Q: What does HSE06 give for CuInO₄Si (space group Imma)?
A: The theoretical largest spacing between adjacent energy levels near the Fermi level is 1.595 eV and the theoretical gap between the highest occupied and lowest unoccupied levels is 1.595 eV.

Task: estimate the r2SCAN result for gallium substituting for boron (site 2 of 2) in CaB₄O₇ (calcium tetraborate) (space group Pmn2₁) (1/16 substitution) (remark: doubtful: the cell isn't fully relaxed).
Answer: theoretical largest spacing between adjacent energy levels near the Fermi level 6.822 eV and theoretical gap between the highest occupied and lowest unoccupied levels 6.822 eV

Task: estimate the HSE06 result for a neutral silicon-site vacancy in MgSiTe₄Tl₂ (space group I4̄2m) (32-site supercell).
Answer: theoretical largest spacing between adjacent energy levels near the Fermi level 0.898 eV and theoretical gap between the highest occupied and lowest unoccupied levels 0.898 eV

Q: What does HSE06 give for nitrogen substituting for phosphorus (site 4 of 8) in ordered Ga₀.₆₂₅Al₀.₃₇₅P (space group Cm) (1/16 substitution)?
A: The theoretical largest spacing between adjacent energy levels near the Fermi level is 1.380 eV and the theoretical gap between the highest occupied and lowest unoccupied levels is 1.380 eV.

Task: estimate the HSE06 result for a neutral Hg-on-Zn antisite (site 2 of 5) in Hg3Zn5S4Se4 (space group Pm) (32-atom cell).
Answer: theoretical largest spacing between adjacent energy levels near the Fermi level 1.362 eV and theoretical gap between the highest occupied and lowest unoccupied levels 1.362 eV

Q: What does r2SCAN+rVV10+SOC give for Pb₃S₃Sn₂Te₂ (space group Cm)?
A: The theoretical largest spacing between adjacent energy levels near the Fermi level is 0.463 eV and the theoretical gap between the highest occupied and lowest unoccupied levels is 0.463 eV.

Task: estimate the HSE06 result for ordered Sc₀.₇₅In₀.₂₅N (space group Cmmm).
Answer: theoretical largest spacing between adjacent energy levels near the Fermi level 1.788 eV and theoretical gap between the highest occupied and lowest unoccupied levels 1.788 eV

Task: estimate the HSE12s result for neutral tellurium on the selenium site in a sheet of ordered InTe₀.₅Se₀.₅ (36-site supercell).
Answer: theoretical largest spacing between adjacent energy levels near the Fermi level 2.006 eV and theoretical gap between the highest occupied and lowest unoccupied levels 2.006 eV